First-principles data

Task: estimate the DFT-HSE06 result for a (110)-oriented CaY₂Se₄ surface in Imma (film thickness 8.7 Å).
Answer: electron affinity 3.20 eV

Q: What does DFT-PBEsol give for a (010)-oriented Cs₂In₂As₂O surface in C2/m (film thickness 8.7 Å)?
A: The electron affinity is 3.03 eV.

Task: estimate the r2SCAN+D3(BJ)-ATM result for the (010) surface of Ga2Al3N5 in C2/m (8.2 Å film).
Answer: electron affinity 2.27 eV

Q: What does DFT-HSE06 give for a (110)-oriented MgHN surface in Ama2 (film thickness 5.3 Å)?
A: The electron affinity is 2.26 eV.